At the vdW-DF2 level, Zr2NiSi3 (Fmmm) shows an atomic volume of 16.9 Å³ per atom.